Simulation summary

formula	space group	system	method	remark	E_f [eV per atom]
double perovskite Ca₂ScOsO₆	-	-	DFT (PBEsol)	not the ground state	-2.59
CaScCu₂Ga₂	P3̄m1	-	HSE06 hybrid DFT	doubtful: it includes the strain energy of another functional's geometry	-0.48
Sr₃AlO	Pm3̄m	-	DFT-LDA	-	-1.45
Nb₄AlGeC₂	P6̄m2	-	OFR2	doubtful: it includes the strain energy of another functional's geometry	-0.61
TiCo2Al2	I4mm	-	r2SCAN meta-GGA	-	-0.44
Pd₉Sn₂Pb	P3̄m1	-	AM05	-	-0.43
Ti₅Te₄	I4/m	-	DFT-LDA	doubtful: it includes the strain energy of another functional's geometry	-0.74
CsZnI₃	C2/m	-	HSE06 hybrid DFT	-	-1.22
ordered BiI₀.₅Br₂.₅	P1	-	SCAN+rVV10	-	-0.88
Hf₃ZrTi₂Ag₆	Cmm2	-	DFT (PBEsol)	-	-0.11
ScTi₅Co₆	Immm	-	PET-OMat-S (machine-learned potential)	-	-0.39
Cu₂ZnGa₂Se₃S₂	Cm	-	MACE-MPA-0 (machine-learned potential)	-	-0.56
Hf₄C₃	R3̄m	-	DFT-LDA	doubtful: it includes the strain energy of another functional's geometry	-0.94
LaRhGe	C2/m	-	optPBE-vdW	doubtful: it includes the strain energy of another functional's geometry	-0.86
Ca2NH	R-3m	-	BEEF-vdW	doubtful: it includes the strain energy of another functional's geometry	-0.82
V11Pt	Immm	-	r²SCAN+SOC	doubtful: it includes the strain energy of another functional's geometry	-0.20
Ga2AlBAs4	Cm	-	DFT-LDA	doubtful: it includes the strain energy of another functional's geometry	-0.18
ZrRe₂	P6₃/mmc	-	r2SCAN meta-GGA	-	-0.43
PdAuIn	R3̄m	-	rev-vdW-DF2	doubtful: it includes the strain energy of another functional's geometry	-0.22
CaMgGa3	I-4m2	-	AM05	doubtful: it includes the strain energy of another functional's geometry	-0.38
AgSCO₃F₃	R3̄	-	rev-vdW-DF2	-	-1.27
Pb₂FeBiO₆	C2/m	-	r2SCAN meta-GGA	not the ground state	-1.20
Ba₂MgBi₂	Cmc2₁	-	HSE06 hybrid DFT	-	-0.99
ZnMoF₆	C2/m	free-standing 2D crystal, 1-layer	DFT-LDA	doubtful: it includes the strain energy of another functional's geometry	-2.45